DFT results

- substitutional N_O in the a-HfO₂-based stack between TiN(111) electrodes, O excess 5.2 nm⁻², interface 1, 1.3 Å from the electrode's outermost plane, site bonded to 1 Hf and 3 Ti, 8.6×10¹³ /cm²: r2SCAN (remark: one site in one model; includes a wider rearrangement of the stack; not checked against measurements) E_form (EF = electrode Fermi level, μ referenced to molecular N₂ and O₂) 0.40 eV